Simulation summary

reaction Ru(acac)2(CO)2(g) + 6 Zn(C2H5)2(g) → Ru(s) + 6 Zn(g) + 15 C2H4(g) + 6 CO(g) + 7 H2(g), acac: acetylacetonate by ωB97M(2) with measured sublimation enthalpies (remark: the same calculation in ωB97M-V missed its lab check) -> reaction enthalpy at 298 K 19.34 eV